We ran r²SCAN on ZnCd₂SSe₂ in Imm2 and found that its formation energy from the elements is -0.80 eV per atom.
We ran r2SCAN+rVV10 on HgHfO3 in R-3c and found that its formation energy from the elements is -2.43 eV per atom.
When NaRbO₆ in C2/m is calculated with HSE06, the formation energy from the elements is -0.26 eV per atom.
When SnPb₂SeS₂ in C2/c is calculated with vdW-DF3-opt1 (remark: doubtful: it includes the strain energy of another functional's geometry), the formation energy from the elements is -0.60 eV per atom.
We ran r²SCAN on LaKTe₂ in R3m and found that its formation energy from the elements is -1.75 eV per atom.
We ran r2SCAN+D4 on Au₄RbK₅BrCl in Imm2 (remark: doubtful: it includes the strain energy of another functional's geometry) and found that its formation energy from the elements is -0.87 eV per atom.
We ran MS-B86bl on CaCu2As2 in I4/mmm (remark: doubtful: it includes the strain energy of another functional's geometry) and found that its formation energy from the elements is -0.50 eV per atom.
When ZrPdIn5 in P4/mmm is calculated with r²SCAN, the formation energy from the elements is -0.34 eV per atom.
When Zr₃NbN₄ in Pmmm is calculated with r²SCAN, the formation energy from the elements is -1.74 eV per atom.
We ran PBEsol+D3 on LuNaCs₂I₆ in Fm3̄m (remark: doubtful: it includes the strain energy of another functional's geometry) and found that its formation energy from the elements is -1.77 eV per atom.
We ran LDA on Ge₃Sn₃Se₂Te₄ in C2/m and found that its formation energy from the elements is -0.18 eV per atom.
We ran LDA on Ge₃Al₅ in Cmmm and found that its formation energy from the elements is 0.10 eV per atom.
We ran BEEF-vdW on Mg4Rh3Ir in R-3m and found that its formation energy from the elements is -0.44 eV per atom.
We ran SCAN on TiIrCoAl in F-43m and found that its formation energy from the elements is -1.07 eV per atom.
When LaYCdZn in P4mm is calculated with MACE-MPA-0 (machine-learned potential), the formation energy from the elements is -0.35 eV per atom.
When CoKCs₂H₆ in Fm3̄m is calculated with LDA, the formation energy from the elements is -0.37 eV per atom.
We ran optB88-vdW on NbVZrN₃ in P3m1 (remark: doubtful: it includes the strain energy of another functional's geometry) and found that its formation energy from the elements is -1.39 eV per atom.
We ran MACE-MPA-0 (machine-learned potential) on InSc₃O₆ in R3̄ and found that its formation energy from the elements is -3.16 eV per atom.
We ran r²SCAN on Sn₂Cs₂Br₅Cl in Pmc2₁ and found that its formation energy from the elements is -1.49 eV per atom.
When MoV₄C₄ in I4/m is calculated with r2SCAN+rVV10, the formation energy from the elements is -0.58 eV per atom.
When TiCu₃LiTe₄ in P4̄3m is calculated with r2SCAN+SOC, the formation energy from the elements is -0.54 eV per atom.
When Ga₃AlP₂Bi₂ in P3m1 is calculated with PBEsol+D3(BJ) (remark: doubtful: it includes the strain energy of another functional's geometry), the formation energy from the elements is -0.03 eV per atom.
When K₂Sb₂STe₂Se in P1 is calculated with MS-B86bl, the formation energy from the elements is -0.61 eV per atom.
When NbTa₄TiC₆ in P3m1 is calculated with rSCAN, the formation energy from the elements is -0.81 eV per atom.